First-principles data

F at an interstitial site in amorphous Ga-Zn oxide (Ga:Zn = 5:1 at. ratio), site where it relaxes to a fluoride ion in the -1 charge state, F coordinated to Ga (1.96 Å) and Zn (2.23 Å), Fermi level at the CBM, relative to ½F2 by HSE06 (remark: a learned potential made the glass; not checked against measurements; one site in one model) → energy of formation for charge state -1 -3.76 eV
interstitial O near the interface of amorphous Al2O3 on amorphous InGa3Zn2O8, 2.2 Å into the amorphous InGa3Zn2O8 from interface 1, bonded to 1 Al + 1 In + 1 Zn at charge +2, bonded to 2 Al + 1 Ga + 1 Zn at charge -2, Fermi level at the VBM of amorphous InGa3Zn2O8, against O2 molecules by r2SCAN (remark: one site in one model; the defect moves or rebonds away from this site; its depth differs with its charge; not checked against measurements) → formation energy for a defect charge of -2 2.57 eV
vacant oxygen site near the boundary between amorphous SiO2 and the (010) face of β-phase Ga2O3, 0.8 Å into the β-Ga2O3 from interface 1, at a site bonded to 2 Ga + 1 Si, Fermi level at the VBM of β-Ga2O3, against O2 molecules by HSE06 (remark: one site in one model; not checked against measurements) → formation energy for a defect charge of +1 2.31 eV, formation energy for a defect charge of 0 5.17 eV
SiH3SiHSiH3 adsorbed on the Br-precovered (6.5 nm⁻²), Si-terminated (112) surface of tetragonal MoSi2, in-plane cell area 1.24 nm² by r²SCAN+rVV10//rev-vdW-DF2 (remark: the same calculation in rev-vdW-DF2 missed its lab check on clean surfaces; the surface itself rearranges; the layer rearranges into a higher form than its reference, and a lower one may exist; the layer has a lower arrangement that the search missed) → formation energy (reference species: SiH4(g), H2(g)) -0.15 eV, change in adsorption energy relative to the clean surface (positive = weaker binding) 0.94 eV
H adatom on Si-terminated TaSi2(10-12) at an Si precoverage of 11.8 nm⁻², in-plane cell area 1.53 nm² by r²SCAN+rVV10//rev-vdW-DF2 (remark: the same calculation in rev-vdW-DF2 missed its lab check on clean surfaces) → formation energy referenced to gas-phase H2 -0.69 eV, change in adsorption energy relative to the clean surface (positive = weaker binding) -0.23 eV
NiCl adsorbed on the Si-terminated NiSi2(111) surface pre-covered by 6.1 I nm⁻², in-plane cell area 1.15 nm² by rev-vdW-DF2 (remark: this method missed its lab check on clean surfaces; an adsorbed state may be short-lived) → formation energy referenced to solid Ni and gas-phase HCl and H2 -0.84 eV, change in adsorption energy relative to the clean surface (positive = weaker binding) 0.51 eV
adsorbed SiH2OC(CF3)(CHC(CF3)(O)) on Ir(100) by rev-vdW-DF2 (remark: this method missed its lab check) → formation energy with respect to gaseous H2O, CH4, SiH4, HF and H2 6.10 eV
cyclo[CCHCHCHCHCH] adsorbed on Si-terminated Mo3Si(110) precovered with 17.7 Si per nm², in-plane cell area 1.35 nm² by RPBE//rev-vdW-DF2 (remark: the same calculation in rev-vdW-DF2 missed its lab check on clean surfaces; the surface itself rearranges; the search may have missed a lower arrangement of the layer) → formation energy (reference species: CH4(g), H2(g)) 7.23 eV, change in adsorption energy relative to the clean surface (positive = weaker binding) -0.71 eV
a Si vacancy near the interface of HfO2/SiO2 on Si(001), 1.7 Å into the Si from interface 1, the upper (001) face of Si against SiO2, at a site bonded to 4 Si, Fermi level at the VBM of Si, against Si by HSE06 (remark: one site in one model; includes a wider rearrangement of the stack; not converged with the cell's size; not checked against measurements) → formation energy for a defect charge of -2 5.36 eV
CHCCHC adsorbed on Rh(100) by r²SCAN+rVV10//rev-vdW-DF2 (remark: the same calculation in rev-vdW-DF2 missed its lab check) → formation energy (reference species: CH4(g), H2(g)) 4.13 eV
CHC adsorbed on Si-terminated NbSi2(10-12) precovered with 11.7 Si per nm², 1.53 nm² cell by r²SCAN+rVV10//rev-vdW-DF2 (remark: the same calculation in rev-vdW-DF2 missed its lab check on clean surfaces; the surface itself rearranges; the layer has a lower arrangement that the search missed) → formation energy (reference species: CH4(g), H2(g)) 3.21 eV, change in adsorption energy relative to the clean surface (positive = weaker binding) 0.83 eV
interstitial F in amorphous In2O3, at a site where it rests at charge -1 as a fluoride ion, with F bonded to In at 2.21 Å, In at 2.22 Å, In at 2.44 Å, Fermi level at the conduction band minimum, against ½F2 by HSE06 (remark: a learned potential made the glass; not checked against measurements; one site in one model) → energy of formation for charge state -1 -2.87 eV
chlorine substituting for oxygen in amorphous indium gallium oxide with In:Ga = 1:5, O site with O–Ga bonds of 1.83, 1.95 and 1.95 Å before defect formation, εF at the CBM, μ = ½E(Cl2) and ½E(O2) by HSE06 (remark: a learned potential made the glass; not checked against measurements; one site in one model; includes a lasting rearrangement of the glass) → energy of formation for charge state +1 2.04 eV
CHCCH adsorbed on Hf/N-terminated HfN(100) by RPBE//rev-vdW-DF2 (remark: the same calculation in rev-vdW-DF2 missed its lab check) → formation energy (reference species: CH4(g), H2(g)) 4.52 eV
interstitial H near the interface of SiO2 on the polar faces of GaN, 1.8 Å on the SiO2 side of interface 1 (Ga-face GaN(0001)/a-SiO2), bonded to 1 O at charge +1 and 1 Si at charge -1, EF = VBM(GaN), reservoir: H2 molecules by HSE06 (remark: one site in one model; its depth differs with its charge; not checked against measurements) → formation energy for a defect charge of +1 -1.85 eV
Co/Si-terminated CoSi(100) precovered with 1.9 (EtCp) per nm², with SiH3SiHSiH3 adsorbed, in-plane cell area 1.56 nm² by r²SCAN+rVV10//rev-vdW-DF2 (remark: the same calculation in rev-vdW-DF2 missed its lab check on clean surfaces; the slab's lower magnetic state isn't used) → formation energy (reference species: SiH4(g), H2(g)) -3.32 eV
CH2OH adsorbed on the (0001) surface of ruthenium precovered with 1.3 dmpd per nm², 1.59 nm² cell, dmpd: 2,4-dimethylpentadienyl by optB88-vdW//rev-vdW-DF2 (remark: the same calculation in rev-vdW-DF2 missed its lab check on clean surfaces) → formation energy (gas-phase references: CH4, H2O, H2) 0.81 eV
interstitial H near the interface of SiO2 on Si(001) under 1.5% biaxial compression, 1.4 Å into the amorphous SiO2 from interface 1, bonded to 1 Si at charge +1, bonded to 1 O at charge -1, Fermi level at the VBM of Si, against H2 molecules by HSE06 (remark: one site in one model; not checked against measurements) → formation energy for a defect charge of +1 -0.61 eV
C2H5 adsorbed on Mo(110) precovered with 1.7 C6H6 per nm², 1.75 nm² cell by RPBE//rev-vdW-DF2 (remark: the same calculation in rev-vdW-DF2 missed its lab check on clean surfaces) → formation energy (reference species: CH4(g), H2(g)) 1.69 eV
Ga vacancy near the pseudomorphic Al0.25Ga0.75N/GaN(0001) interface, 4.2 Å into the Al0.25Ga0.75N from interface 1, the Ga face, (0001), of GaN against Al0.25Ga0.75N, at a site bonded to 4 N, Fermi level at the VBM of GaN, against α-Ga by HSE06 (remark: one site in one model; the defect moves or rebonds away from this site; a hybrid's energy for a metal is a doubtful reference; not checked against measurements) → formation energy for a defect charge of +2 6.48 eV
one H substituting for O in amorphous In-Si-Zn oxide (In:Si:Zn = 3:1:2), average over sites, Fermi energy at the conduction band bottom, with respect to ½O2 and ½H2 by r2SCAN (remark: a learned potential made the glass; not checked against measurements; some of its traps are shallow in r2SCAN, and may ionise in a larger cell; at some sites another trap is over 1 eV lower) → energy of formation for charge state -1 4.60 eV
CH adsorbed on (111)-oriented, Al/Sc-terminated Al3Sc after prior adsorption of 12.1 N atoms per nm², in-plane cell area 1.16 nm² by rev-vdW-DF2 (remark: this method missed its lab check on clean surfaces; the surface itself rearranges; the layer rearranges into a higher form than its reference, and a lower one may exist; the layer has a lower arrangement that the search missed; may include a further rebuilding of the surface) → formation energy (reference species: CH4(g), H2(g)) -0.04 eV, change in adsorption energy relative to the clean surface (positive = weaker binding) -1.35 eV
Cl at an interstitial site in amorphous In-Ga-Zn oxide (In:Ga:Zn = 1:2:1 at. ratio), site where it sits as a chloride ion in charge state -1, Cl bonded to Zn at 2.30 Å and In at 2.82 Å, EF at the CBM, relative to ½Cl2 by DD-PBE0 (remark: a learned potential made the glass; not checked against measurements; one site in one model) → energy of formation for charge state -1 -0.55 eV
cyclo[CCHCH(O)CHCH](ads) on Pt(111) by RPBE//rev-vdW-DF2 (remark: the same calculation in rev-vdW-DF2 missed its lab check) → formation energy (gas-phase references: H2O, CH4, H2) 8.62 eV
Al(N(CH3)2) adsorbed on Al/Cu-terminated η2-CuAl(001) (axes b < c < a) by r²SCAN+rVV10//rev-vdW-DF2 (remark: the same calculation in rev-vdW-DF2 missed its lab check) → formation energy w.r.t. Al(s) + CH4(g) + NH3(g) + H2(g) 0.88 eV
O vacancy in the vicinity of the a-HfO2/a-La2O3 interface, distance to interface 1 = 2.3 Å, in a-HfO2, Hf coordination number 3, EF − E_VBM(a-La2O3) = 0, μ from the O2 molecule by HISS (remark: one site in one model; not converged with the cell's size; a lower structure may be missing; not checked against measurements) → formation energy for a defect charge of +2 -1.81 eV
CHCCHCHCHC* on Al/Ru-terminated RuAl(110) by r²SCAN+rVV10//rev-vdW-DF2 (remark: the same calculation in rev-vdW-DF2 missed its lab check; the slab's lower magnetic state isn't used) → formation energy (reference species: CH4(g), H2(g)) 6.20 eV
Cp adsorbed on Al-terminated D023-ZrAl3(110) by r²SCAN+rVV10//rev-vdW-DF2 (remark: the same calculation in rev-vdW-DF2 missed its lab check) → formation energy (reference species: CH4(g), H2(g)) 5.58 eV
near-interface V_O, amorphous HfO2 on 1L WS2, in a-HfO2, 6.1 Å from interface 2, site bonded to 3 Hf, EF at the monolayer WS2 VBM, referenced to molecular O2 by HSE06+D3(BJ) (remark: one site in one model; not checked against measurements) → formation energy for a defect charge of +1 3.79 eV, formation energy for a defect charge of 0 6.42 eV
Ga_As near the Al2O3/As-terminated GaAs(001) interface, 3.4 Å into the GaAs from interface 2, the lower As-terminated (001) face of GaAs against Al2O3, at a site bonded to 4 Ga, Fermi level at the VBM of GaAs, against α-Ga and grey As by r2SCAN (remark: one site in one model; not converged with the cell's size; not checked against measurements) → formation energy for a defect charge of 0 1.93 eV
a-InGaZnO (In:Ga:Zn = 10:1:1) with one O atom replaced by F, O site initially coordinated by four In (2.09, 2.15, 2.26, 2.42 Å), Fermi level at the CBM, chemical potentials from ½F2 and ½O2 by HISS (remark: a learned potential made the glass; not checked against measurements; one site in one model; the ion has left its site, so it's more like an interstitial near a neutral vacancy) → energy of formation for charge state -1 0.38 eV
Ga vacancy near the interface between HfO2 and GaN(0001), 0.9 Å into the GaN from interface 1, the Ga face, (0001), of GaN against HfO2, at a site bonded to 3 N + 1 O, Fermi level at the VBM of GaN, against α-Ga by r2SCAN (remark: one site in one model; the defect moves or rebonds away from this site; includes a wider rearrangement of the stack; not converged with the cell's size; not checked against measurements) → formation energy for a defect charge of +4 2.27 eV, formation energy for a defect charge of +3 2.47 eV, formation energy for a defect charge of +1 5.15 eV